Relaxed structures from a DFT study of these cases:
- the reaction YCl3(N2H4)* + N2H4(g) → YCl3(N2H4)2* at a top Y atom (originally bonded to 5 O) on bare bixbyite Y2O3(111)
- the reaction YCl3(N2H4)2* + 3 H* (on O) → Y vacancy holding 3 H + YCl3(N2H4)2(g) at a top Y atom (originally bonded to 5 O) on bare bixbyite Y2O3(111)
- the reaction Y* + 3 HCl(g) + 2 N2H4(g) → Y vacancy holding 3 H + YCl3(N2H4)2(g) at a top Y atom (originally bonded to 5 O) on bare bixbyite Y2O3(111)
- the etch reaction 1/2 Y2O3(s) + 3 HCl(g) + 2 N2H4(g) → YCl3(N2H4)2(g) + 1.5 H2O(g) of bulk Y2O3 (Ia-3)
- a top Y atom (originally bonded to 5 O) carrying 3 Cl and 1 N2H4 (the surface has 3 H on its O atoms) on bare bixbyite Y2O3(111)
- a top Y atom (originally bonded to 5 O) carrying 3 Cl and 2 N2H4 (the surface has 3 H on its O atoms) on bare bixbyite Y2O3(111)

They can include metastable forms and reference structures, such as a clean host or a free molecule. Learned potentials proposed many of the starting structures, and made any amorphous part.

A slab (Cl3H11N4O72Y48), relaxed in r2SCAN+rVV10 with the first 40 atoms held:
138
Lattice="14.9658 0 0 -7.4829 12.9608 0 0 0 27.5" pbc="T T F"
O -0.028 6.558 6
O -1.793 9.699 6
O 1.81 9.658 6
O 3.585 6.307 6.317
O -3.818 6.697 6.316
O 0.222 12.912 6.317
O 9.199 3.11 6.449
O 7.665 6.412 6.45
O 10.955 0.029 6.457
O 5.573 3.434 6.451
O 2.027 3.454 6.459
O 9.457 9.473 6.458
Y -0.003 8.639 6.75
Y 7.278 2.026 6.811
Y 9.565 5.29 6.811
Y 5.596 5.64 6.811
Y -1.866 5.791 6.893
Y 3.394 8.45 6.894
Y -1.538 11.675 6.894
Y 11.103 2.109 7.04
Y 3.754 2.286 7.041
Y 1.62 5.534 7.039
Y 7.582 8.562 7.041
Y -3.504 8.785 7.039
Y 1.873 11.597 7.039
Y 0.318 2.337 7.259
Y -5.621 11.512 7.259
Y 5.294 12.068 7.259
O 1.976 0.774 7.368
O 13.301 1.325 7.368
O 7.161 10.857 7.368
O 5.379 0.816 7.641
O 11.563 4.25 7.64
O 5.496 7.889 7.642
O -0.355 4.382 7.806
O 3.86 10.463 7.805
O -3.515 11.071 7.805
O -1.696 7.598 8.076
O 1.743 7.694 8.076
O -0.058 10.624 8.076
O 7.583 2.253 9.013
O 5.682 5.268 8.96
O 9.218 5.44 8.984
O 3.626 2.475 9.205
O 7.827 8.551 9.217
O 10.991 1.915 9.255
O 1.992 5.129 9.334
O -4.063 8.635 9.364
O -5.812 11.659 9.422
O 5.526 12.144 9.449
O 2.038 12.191 9.449
O 0.261 2.081 9.451
Y 2.143 0.869 9.793
Y 5.613 1.324 9.838
Y 5.846 7.423 9.787
Y 7.196 10.649 9.832
Y 13.077 1.372 9.903
Y 11.011 4.201 9.856
Y 0.008 4.302 9.979
Y 7.503 4.305 10.041
Y -3.744 10.787 9.989
Y 3.708 10.787 9.982
Y 3.938 4.48 10.171
Y 1.81 7.288 10.185
Y -2.108 7.773 10.17
Y 9.378 7.268 10.27
Y 0.276 10.947 10.25
Y 9.116 1.285 10.422
O -0.261 6.479 10.559
O 5.467 9.428 10.635
O 1.966 9.487 10.645
O -1.74 9.96 10.598
O -2.001 3.476 10.73
O -3.444 12.948 10.675
O 3.914 6.743 10.759
O 7.195 0.096 10.934
O 11.357 6.23 10.902
O 5.727 3.244 11.033
O 9.291 3.47 11.052
O 7.363 6.343 11.091
O 1.637 0.984 11.926
O 7.544 10.923 11.99
O 13.013 0.919 12.139
O -4.095 10.506 12.134
O 3.79 11.128 12.142
O 0.324 4.182 12.227
O 3.302 4.346 12.314
O 9.43 7.553 12.52
O -1.762 7.846 12.511
O 0.19 10.664 12.621
Y -0.265 6.262 12.729
O 1.606 7.368 12.714
O 9.478 0.927 12.79
Y 5.633 9.886 12.841
Y -2.014 10.021 12.848
Y -1.492 3.084 12.95
H 9.602 4.852 12.881
Y 3.704 6.523 12.919
Y 2.194 9.649 12.925
Y -4.014 12.787 12.954
Y 1.876 2.801 13.107
Y -3.541 6.811 13.105
Y 5.301 3.368 13.173
H 10.988 4.112 13.203
Y -0.167 12.826 13.158
Y -7.439 12.926 13.183
Y 7.431 6.689 13.273
Y 9.144 9.835 13.308
O 5.579 5.576 13.402
O 4.06 8.561 13.444
Y 3.846 12.848 13.357
O -2.055 5.155 13.544
O 7.012 2.084 13.579
N 10.104 4.375 13.639
O -2.093 12.049 13.597
O 3.767 1.908 13.681
O 7.219 8.703 13.781
O 0.059 2.017 14.011
O -5.728 11.886 14.044
O -3.711 8.859 14.336
O 5.765 11.791 14.253
Y 8.865 2.405 14.405
O 2.642 11.264 14.496
N 10.484 5.28 14.725
Cl 11.711 2.09 15.033
H 11.348 4.879 15.093
H 2.1 11.53 15.246
H 5.775 11.57 15.188
H -3.589 8.939 15.286
Cl 7.626 4.829 15.403
H 9.727 5.228 15.408
Cl 8.116 0.167 15.842
N 9.378 2.71 16.915
H 9.899 1.872 17.163
H 10.001 3.466 17.188
H 7.669 3.505 17.524
H 7.752 1.909 17.701
N 8.272 2.767 17.881

A slab (Cl3H11N4O72Y48), relaxed in r2SCAN+rVV10 with the first 40 atoms held:
138
Lattice="14.9658 0 0 -7.4829 12.9608 0 0 0 27.5" pbc="T T F"
O -0.028 6.558 6
O -1.793 9.699 6
O 1.81 9.658 6
O 3.585 6.307 6.317
O -3.818 6.697 6.316
O 0.222 12.912 6.317
O 9.199 3.11 6.449
O 7.665 6.412 6.45
O 10.955 0.029 6.457
O 5.573 3.434 6.451
O 2.027 3.454 6.459
O 9.457 9.473 6.458
Y -0.003 8.639 6.75
Y 7.278 2.026 6.811
Y 9.565 5.29 6.811
Y 5.596 5.64 6.811
Y -1.866 5.791 6.893
Y 3.394 8.45 6.894
Y -1.538 11.675 6.894
Y 11.103 2.109 7.04
Y 3.754 2.286 7.041
Y 1.62 5.534 7.039
Y 7.582 8.562 7.041
Y -3.504 8.785 7.039
Y 1.873 11.597 7.039
Y 0.318 2.337 7.259
Y -5.621 11.512 7.259
Y 5.294 12.068 7.259
O 1.976 0.774 7.368
O 13.301 1.325 7.368
O 7.161 10.857 7.368
O 5.379 0.816 7.641
O 11.563 4.25 7.64
O 5.496 7.889 7.642
O -0.355 4.382 7.806
O 3.86 10.463 7.805
O -3.515 11.071 7.805
O -1.696 7.598 8.076
O 1.743 7.694 8.076
O -0.058 10.624 8.076
O 7.584 2.256 9.013
O 5.683 5.268 8.961
O 9.22 5.436 8.987
O 3.626 2.476 9.204
O 7.828 8.551 9.215
O 10.99 1.916 9.255
O 1.991 5.129 9.333
O -4.063 8.636 9.365
O -5.811 11.659 9.422
O 5.525 12.143 9.448
O 2.039 12.189 9.446
O 0.262 2.08 9.45
Y 2.144 0.869 9.792
Y 5.613 1.326 9.838
Y 5.846 7.422 9.785
Y 7.197 10.648 9.83
Y 13.077 1.371 9.899
Y 11.009 4.201 9.863
Y 0.008 4.3 9.979
Y 7.504 4.304 10.047
Y -3.744 10.788 9.99
Y 3.708 10.785 9.98
Y 3.938 4.481 10.169
Y 1.805 7.288 10.184
Y -2.11 7.773 10.171
Y 9.379 7.267 10.272
Y 0.275 10.949 10.251
Y 9.116 1.283 10.416
O -0.265 6.477 10.558
O 5.468 9.427 10.634
O 1.964 9.487 10.645
O -1.739 9.961 10.599
O -2 3.473 10.726
O -3.443 12.949 10.676
O 3.91 6.746 10.754
O 7.195 0.096 10.933
O 11.356 6.233 10.907
O 5.725 3.245 11.031
O 9.291 3.468 11.07
O 7.365 6.348 11.087
O 1.64 0.986 11.926
O 7.547 10.922 11.989
O 13.02 0.912 12.132
O -4.092 10.509 12.136
O 3.791 11.122 12.14
O 0.321 4.181 12.227
O 3.299 4.345 12.312
O 9.429 7.553 12.527
O -1.76 7.852 12.515
O 0.193 10.67 12.623
Y -0.271 6.259 12.726
O 1.599 7.37 12.713
O 9.486 0.92 12.766
Y 5.632 9.886 12.839
Y -2.01 10.028 12.849
Y -1.497 3.078 12.944
H 9.632 4.926 12.929
Y 3.697 6.524 12.913
Y 2.193 9.649 12.924
Y -4.012 12.79 12.954
Y 1.876 2.802 13.107
Y -3.539 6.824 13.118
Y 5.304 3.373 13.17
Y -0.163 12.834 13.159
Y -7.439 12.928 13.178
H 11.054 4.23 13.262
Y 7.422 6.697 13.267
Y 9.143 9.841 13.308
O 5.572 5.583 13.379
O 4.059 8.56 13.443
Y 3.85 12.844 13.351
O -2.069 5.152 13.526
O 7.032 2.099 13.551
O -2.088 12.056 13.601
O 3.771 1.912 13.682
N 10.14 4.439 13.677
O 7.219 8.709 13.786
O 0.057 2.016 14.008
O -5.726 11.89 14.044
O 5.767 11.79 14.249
Y 8.901 2.433 14.338
O -3.705 8.873 14.34
O 2.645 11.262 14.495
N 10.479 5.338 14.786
Cl 11.694 2.09 15
H 11.289 4.897 15.221
H 2.099 11.54 15.238
H 5.782 11.567 15.184
H -3.586 8.949 15.291
Cl 7.587 4.833 15.372
H 9.678 5.303 15.419
Cl 8.167 0.225 15.826
N 9.156 2.863 16.951
H 8.206 2.541 17.133
H 9.173 3.84 17.22
H 10.458 1.398 17.252
N 10.095 2.172 17.797
H 9.602 1.768 18.585

A slab (Cl3H11N4O72Y48), relaxed in r2SCAN+rVV10 with the first 40 atoms held:
138
Lattice="14.9658 0 0 -7.4829 12.9608 0 0 0 27.5" pbc="T T F"
O -0.028 6.558 6
O -1.793 9.699 6
O 1.81 9.658 6
O 3.585 6.307 6.317
O -3.818 6.697 6.316
O 0.222 12.912 6.317
O 9.199 3.11 6.449
O 7.665 6.412 6.45
O 10.955 0.029 6.457
O 5.573 3.434 6.451
O 2.027 3.454 6.459
O 9.457 9.473 6.458
Y -0.003 8.639 6.75
Y 7.278 2.026 6.811
Y 9.565 5.29 6.811
Y 5.596 5.64 6.811
Y -1.866 5.791 6.893
Y 3.394 8.45 6.894
Y -1.538 11.675 6.894
Y 11.103 2.109 7.04
Y 3.754 2.286 7.041
Y 1.62 5.534 7.039
Y 7.582 8.562 7.041
Y -3.504 8.785 7.039
Y 1.873 11.597 7.039
Y 0.318 2.337 7.259
Y -5.621 11.512 7.259
Y 5.294 12.068 7.259
O 1.976 0.774 7.368
O 13.301 1.325 7.368
O 7.161 10.857 7.368
O 5.379 0.816 7.641
O 11.563 4.25 7.64
O 5.496 7.889 7.642
O -0.355 4.382 7.806
O 3.86 10.463 7.805
O -3.515 11.071 7.805
O -1.696 7.598 8.076
O 1.743 7.694 8.076
O -0.058 10.624 8.076
O 7.547 2.264 8.983
O 5.666 5.276 8.961
O 9.216 5.459 8.968
O 11.017 1.918 9.236
O 3.625 2.474 9.207
O 7.821 8.554 9.22
O 2 5.13 9.347
O -4.062 8.647 9.367
O -5.817 11.664 9.428
O 2.037 12.16 9.397
O 0.263 2.09 9.458
O 5.527 12.148 9.459
Y 2.141 0.875 9.806
Y 5.622 1.299 9.831
Y 11.02 4.209 9.843
Y 5.858 7.426 9.796
Y 7.193 10.653 9.841
Y 13.08 1.381 9.913
Y 0.002 4.31 9.989
Y 7.5 4.307 9.993
Y -3.749 10.797 9.997
Y 3.712 10.796 9.995
Y 3.94 4.475 10.165
Y 1.834 7.278 10.198
Y -2.099 7.787 10.171
Y 0.273 10.943 10.242
Y 9.123 1.252 10.341
Y 9.38 7.278 10.255
O -0.245 6.493 10.57
O 5.466 9.425 10.649
O -1.75 9.971 10.586
O 4.029 0 10.693
O -2 3.49 10.739
O 1.986 9.475 10.654
O 3.948 6.73 10.804
O 7.188 0.077 10.938
O -3.601 6.236 10.89
O 5.743 3.223 11.019
O 9.278 3.478 10.961
O 7.36 6.324 11.115
O 1.653 1.002 11.952
O 7.535 10.93 12.008
O 13.008 0.945 12.149
O 0.305 4.194 12.245
O -4.072 10.553 12.162
O 3.792 11.089 12.189
O 3.337 4.336 12.336
O 9.526 0.782 12.444
O 9.451 7.623 12.469
O -1.768 7.859 12.507
H 9.295 3.946 12.576
O 0.186 10.618 12.56
Y -0.26 6.286 12.746
O 1.659 7.33 12.718
Y -1.988 10.056 12.844
Y 2.187 9.642 12.909
Y 5.637 9.871 12.864
Y -1.543 3.117 12.977
Y 3.776 6.517 12.961
Y -3.97 12.792 12.982
Y 1.842 2.812 13.126
Y 5.281 3.328 13.118
Y -3.56 6.784 13.068
Y 0.081 12.799 13.174
Y -7.447 12.934 13.194
Y 7.547 6.63 13.3
Y 9.153 9.84 13.303
Y 3.793 12.914 13.302
O 5.666 5.479 13.542
O 4.048 8.566 13.527
H 10.06 2.99 13.583
N 9.458 3.823 13.61
O -2.046 5.196 13.598
O -1.984 12.111 13.584
O 3.737 1.93 13.797
O 6.999 2.053 13.808
O 7.232 8.641 13.752
O 0.024 2.031 14.016
O -5.718 11.902 14.048
N 10.231 4.903 14.192
H 11.204 4.596 14.337
O -3.746 8.821 14.343
O 2.178 11.539 14.329
O 5.725 11.79 14.258
Cl 11.5 2.084 15.086
H 9.827 5.104 15.108
H 5.794 11.638 15.205
Y 8.135 2.695 15.32
H -3.607 8.895 15.292
H 1.964 11.652 15.261
H 4.236 3.045 15.542
H 5.33 4.324 15.724
Cl 7.805 5.304 15.982
H 5.682 1.657 16.068
N 4.9 3.511 16.163
Cl 8.236 0.351 16.394
N 5.94 2.552 16.484
H 5.912 2.408 17.489

A slab (Cl3H11N4O72Y48), relaxed in r2SCAN+rVV10 with the first 40 atoms held:
138
Lattice="14.9658 0 0 -7.4829 12.9608 0 0 0 27.5" pbc="T T F"
O -0.028 6.558 6
O -1.793 9.699 6
O 1.81 9.658 6
O 3.585 6.307 6.317
O -3.818 6.697 6.316
O 0.222 12.912 6.317
O 9.199 3.11 6.449
O 7.665 6.412 6.45
O 10.955 0.029 6.457
O 5.573 3.434 6.451
O 2.027 3.454 6.459
O 9.457 9.473 6.458
Y -0.003 8.639 6.75
Y 7.278 2.026 6.811
Y 9.565 5.29 6.811
Y 5.596 5.64 6.811
Y -1.866 5.791 6.893
Y 3.394 8.45 6.894
Y -1.538 11.675 6.894
Y 11.103 2.109 7.04
Y 3.754 2.286 7.041
Y 1.62 5.534 7.039
Y 7.582 8.562 7.041
Y -3.504 8.785 7.039
Y 1.873 11.597 7.039
Y 0.318 2.337 7.259
Y -5.621 11.512 7.259
Y 5.294 12.068 7.259
O 1.976 0.774 7.368
O 13.301 1.325 7.368
O 7.161 10.857 7.368
O 5.379 0.816 7.641
O 11.563 4.25 7.64
O 5.496 7.889 7.642
O -0.355 4.382 7.806
O 3.86 10.463 7.805
O -3.515 11.071 7.805
O -1.696 7.598 8.076
O 1.743 7.694 8.076
O -0.058 10.624 8.076
O 7.537 2.262 8.99
O 5.66 5.273 8.97
O 9.218 5.459 8.968
O 11.02 1.922 9.233
O 3.632 2.474 9.22
O 7.824 8.555 9.221
O 2.019 5.129 9.347
O -4.06 8.637 9.367
O -5.808 11.657 9.424
O 2.023 12.159 9.389
O 0.269 2.091 9.454
O 5.523 12.157 9.467
Y 2.135 0.871 9.791
Y 5.623 1.316 9.85
Y 11.018 4.21 9.834
Y 5.853 7.441 9.805
Y 13.077 1.388 9.918
Y 7.187 10.649 9.859
Y 0.022 4.314 9.968
Y 7.489 4.309 10.011
Y -3.754 10.779 9.986
Y 3.711 10.794 10.005
Y 3.952 4.472 10.206
Y 1.844 7.281 10.197
Y -2.1 7.765 10.162
Y 0.268 10.946 10.235
Y 9.139 1.252 10.335
Y 9.372 7.273 10.257
O -0.238 6.493 10.565
O -1.752 9.946 10.594
O -1.982 3.524 10.704
O 5.457 9.441 10.652
O 1.952 9.476 10.653
O -3.45 12.939 10.684
O 3.948 6.731 10.815
O 9.28 3.471 10.947
O -3.597 6.229 10.898
O 7.186 0.078 10.97
O 5.745 3.228 11.071
O 7.371 6.335 11.104
O 1.635 0.974 11.936
O 7.596 10.896 11.997
O 12.966 1.045 12.155
O 0.337 4.188 12.218
O -4.027 10.559 12.18
O 3.711 11.082 12.18
O 9.568 0.777 12.432
O 3.34 4.339 12.395
O 9.471 7.615 12.48
O -1.765 7.846 12.507
H 9.316 3.857 12.559
O 0.131 10.644 12.578
Y -0.235 6.279 12.734
O 1.655 7.336 12.714
Y -1.981 9.98 12.826
Y -1.486 3.139 12.917
Y 2.177 9.646 12.913
Y 5.635 9.938 12.943
Y -4.097 12.781 12.899
Y 3.789 6.544 12.976
Y 1.851 2.78 13.114
Y -3.561 6.752 13.07
Y 5.283 3.348 13.215
Y 0.252 12.83 13.162
Y 7.542 6.643 13.297
Y 9.135 9.828 13.304
Y 7.421 12.883 13.29
Y 3.895 12.846 13.383
H 10.102 2.86 13.509
O 5.674 5.519 13.519
N 9.531 3.708 13.579
O -2.002 5.184 13.613
O 4.014 8.592 13.556
O 3.743 1.839 13.718
O 7.041 2.032 13.808
O 7.247 8.643 13.765
O -2.028 12.086 13.839
O 0.022 2.053 14.029
N 10.332 4.778 14.133
O 5.705 11.815 14.056
O -5.715 11.888 14.055
H 11.317 4.502 14.236
O -3.689 8.801 14.34
O 2.098 11.582 14.317
H -1.962 12.337 14.768
H 9.969 4.977 15.064
Y 8.233 2.598 15.322
H -3.577 8.848 15.293
H 1.895 11.651 15.256
Cl 10.923 1.793 15.488
H 5.092 1.907 15.488
N 5.096 2.844 15.889
Cl 7.96 5.306 15.89
Cl 7.631 0.129 16.217
H 4.214 2.933 16.388
N 6.21 2.946 16.801
H 6.24 3.907 17.128
H 6.099 2.32 17.595

A slab (Cl3H11N4O72Y48), relaxed in r2SCAN+rVV10 with the first 40 atoms held:
138
Lattice="14.9658 0 0 -7.4829 12.9608 0 0 0 27.5" pbc="T T F"
O -0.028 6.558 6
O -1.793 9.699 6
O 1.81 9.658 6
O 3.585 6.307 6.317
O -3.818 6.697 6.316
O 0.222 12.912 6.317
O 9.199 3.11 6.449
O 7.665 6.412 6.45
O 10.955 0.029 6.457
O 5.573 3.434 6.451
O 2.027 3.454 6.459
O 9.457 9.473 6.458
Y -0.003 8.639 6.75
Y 7.278 2.026 6.811
Y 9.565 5.29 6.811
Y 5.596 5.64 6.811
Y -1.866 5.791 6.893
Y 3.394 8.45 6.894
Y -1.538 11.675 6.894
Y 11.103 2.109 7.04
Y 3.754 2.286 7.041
Y 1.62 5.534 7.039
Y 7.582 8.562 7.041
Y -3.504 8.785 7.039
Y 1.873 11.597 7.039
Y 0.318 2.337 7.259
Y -5.621 11.512 7.259
Y 5.294 12.068 7.259
O 1.976 0.774 7.368
O 13.301 1.325 7.368
O 7.161 10.857 7.368
O 5.379 0.816 7.641
O 11.563 4.25 7.64
O 5.496 7.889 7.642
O -0.355 4.382 7.806
O 3.86 10.463 7.805
O -3.515 11.071 7.805
O -1.696 7.598 8.076
O 1.743 7.694 8.076
O -0.058 10.624 8.076
O 7.536 2.282 8.983
O 5.664 5.266 8.982
O 9.215 5.429 8.968
O 11.017 1.912 9.217
O 3.631 2.485 9.219
O 7.822 8.573 9.21
O 2.018 5.127 9.36
O -4.061 8.65 9.353
O -5.81 11.671 9.427
O 2.034 12.135 9.366
O 0.269 2.094 9.457
O 5.533 12.15 9.464
Y 2.134 0.883 9.805
Y 5.625 1.334 9.829
Y 10.998 4.203 9.849
Y 5.847 7.44 9.799
Y 13.077 1.389 9.876
Y 7.201 10.655 9.862
Y 0.02 4.322 9.98
Y -3.755 10.792 9.987
Y 3.718 10.79 10.005
Y 7.509 4.296 10.06
Y 3.96 4.471 10.23
Y 1.836 7.272 10.201
Y 9.38 7.276 10.21
Y -2.125 7.766 10.18
Y 0.269 10.914 10.219
Y 9.134 1.228 10.278
O -0.259 6.504 10.575
O 1.983 9.464 10.644
O -1.775 9.951 10.596
O 4.045 0.006 10.673
O -1.989 3.509 10.686
O 5.486 9.449 10.683
O 3.943 6.737 10.821
O 7.175 0.056 10.885
O 11.337 6.22 10.918
O 9.297 3.434 10.991
O 5.747 3.215 11.11
O 7.398 6.364 11.052
O 1.657 0.979 11.965
O 7.641 10.95 12.029
O 12.994 0.986 12.11
O 0.318 4.22 12.239
O -4.086 10.637 12.185
O 3.725 11.072 12.199
O 9.574 0.632 12.324
O 3.342 4.342 12.419
O 9.466 7.722 12.394
O -1.844 7.848 12.532
O 0.151 10.592 12.529
Y -0.284 6.298 12.745
O 1.632 7.341 12.716
Y -2.006 10.052 12.845
Y -1.567 3.145 12.88
Y 2.158 9.625 12.905
Y -3.909 12.848 12.877
H 9.803 3.533 12.969
Y 3.779 6.54 12.986
Y 5.634 9.945 12.961
Y 1.834 2.8 13.146
Y -3.605 6.751 13.126
Y 0.108 12.791 13.067
H 9.794 1.984 13.197
Y 7.535 6.697 13.215
Y 7.321 12.959 13.162
Y 5.304 3.354 13.268
Y 9.15 9.764 13.258
O 5.71 5.56 13.406
Y 3.854 12.808 13.376
O -2.103 5.218 13.588
O 4.021 8.595 13.562
O -1.972 12.129 13.61
O 3.745 1.895 13.759
O 7.098 1.984 13.803
N 9.899 2.875 13.753
O 7.263 8.691 13.775
O -0.036 2.044 14.003
O 5.694 11.85 14.065
N 11.276 2.943 14.244
O -5.697 11.949 14.241
O -3.775 8.854 14.342
O 1.991 11.572 14.341
H 11.468 3.929 14.459
Cl 9.315 5.56 14.97
H 11.259 2.471 15.151
H -5.602 12.138 15.18
H -3.679 8.857 15.298
H 2.058 11.634 15.298
H 5.513 0.199 15.392
Y 8.107 2.72 15.385
H 5.062 1.542 16.147
Cl 5.967 4.01 16.135
N 5.478 0.63 16.323
Cl 9.995 1.032 16.302
H 7.371 0.041 16.617
N 6.879 0.931 16.661
H 6.869 1.134 17.659

A slab (Cl3H11N4O72Y48), relaxed in r2SCAN+rVV10 with the first 40 atoms held:
138
Lattice="14.9658 0 0 -7.4829 12.9608 0 0 0 27.5" pbc="T T F"
O -0.028 6.558 6
O -1.793 9.699 6
O 1.81 9.658 6
O 3.585 6.307 6.317
O -3.818 6.697 6.316
O 0.222 12.912 6.317
O 9.199 3.11 6.449
O 7.665 6.412 6.45
O 10.955 0.029 6.457
O 5.573 3.434 6.451
O 2.027 3.454 6.459
O 9.457 9.473 6.458
Y -0.003 8.639 6.75
Y 7.278 2.026 6.811
Y 9.565 5.29 6.811
Y 5.596 5.64 6.811
Y -1.866 5.791 6.893
Y 3.394 8.45 6.894
Y -1.538 11.675 6.894
Y 11.103 2.109 7.04
Y 3.754 2.286 7.041
Y 1.62 5.534 7.039
Y 7.582 8.562 7.041
Y -3.504 8.785 7.039
Y 1.873 11.597 7.039
Y 0.318 2.337 7.259
Y -5.621 11.512 7.259
Y 5.294 12.068 7.259
O 1.976 0.774 7.368
O 13.301 1.325 7.368
O 7.161 10.857 7.368
O 5.379 0.816 7.641
O 11.563 4.25 7.64
O 5.496 7.889 7.642
O -0.355 4.382 7.806
O 3.86 10.463 7.805
O -3.515 11.071 7.805
O -1.696 7.598 8.076
O 1.743 7.694 8.076
O -0.058 10.624 8.076
O 5.643 5.285 8.947
O 7.616 2.302 9.018
O 9.22 5.338 9.006
O 3.627 2.458 9.208
O 7.812 8.561 9.213
O 10.937 1.99 9.263
O 2.007 5.101 9.329
O 0.257 2.07 9.433
O -4.047 8.638 9.358
O -5.812 11.674 9.441
O 2.035 12.134 9.371
O 5.509 12.152 9.446
Y 5.589 1.312 9.837
Y 11.141 4.275 9.755
Y 5.782 7.474 9.826
Y 2.124 0.891 9.883
Y 13.111 1.39 9.851
Y 7.34 4.375 9.922
Y 7.198 10.647 9.858
Y 0.034 4.282 10.016
Y -3.744 10.785 10.012
Y 3.733 10.785 10.024
Y 3.929 4.457 10.206
Y 1.837 7.219 10.208
Y 9.389 7.279 10.23
Y -2.058 7.741 10.213
Y 0.255 10.855 10.224
Y 9.103 1.082 10.265
O -0.246 6.42 10.607
O 1.987 9.45 10.57
O -1.736 9.928 10.629
O 4.027 0.006 10.712
O 12.942 3.494 10.675
O 5.445 9.466 10.689
O -3.577 6.22 10.849
O -0.325 12.954 10.809
O 3.938 6.681 10.86
O 5.774 3.236 11.016
O 7.32 6.36 11.017
Cl 9.321 3.835 11.771
O 13.198 0.945 11.994
O 1.64 1.104 12.038
O 7.588 10.887 11.993
O 0.252 4.06 12.218
O -4.055 10.533 12.163
O 3.63 11.095 12.238
O 3.411 4.251 12.29
O 9.511 0.793 12.392
O 9.468 7.637 12.386
O 1.64 7.374 12.513
O -1.756 7.783 12.562
O 0.234 10.601 12.634
Y 2.166 9.506 12.779
Y -1.773 3.114 12.93
Y -0.164 6.148 12.856
Y -2.018 9.989 12.888
Y 5.594 9.93 12.997
Y -4.007 12.829 13.005
Y -0.083 12.822 13.032
Y 3.642 6.394 13.12
Y -3.556 6.697 13.104
Y 11.548 0.083 13.228
Y 5.4 3.295 13.248
Y 7.514 6.668 13.187
Y 7.508 12.812 13.154
Y 1.919 3.004 13.275
Y 9.168 9.804 13.302
O 7.202 1.997 13.474
O -2.071 5.179 13.584
O 5.692 5.492 13.595
O 3.99 8.515 13.565
O -2.029 12.07 13.594
O 3.78 1.933 13.813
O 7.241 8.656 13.758
O 11.441 2.199 13.944
O 5.724 11.874 14.03
Y 9.255 2.408 14.121
O -5.699 11.876 14.056
O -0.075 2.042 14.262
O -3.739 8.781 14.336
O 1.801 5.208 14.37
Cl 9.43 5.368 14.78
H -0.279 1.958 15.197
Cl 1.776 12.72 15.24
H 1.711 5.321 15.32
H -3.645 8.808 15.292
H 6.032 1.871 15.508
N 6.058 2.855 15.764
N 7.434 3.187 16.03
H 7.5 4.199 16.026
H 11.193 2.224 16.192
N 10.29 2.614 16.462
H 5.482 2.983 16.592
H 10.421 3.605 16.638
H 7.742 2.86 16.946
H 9.449 1.078 17.361
N 9.715 2.019 17.639
H 10.42 1.923 18.364
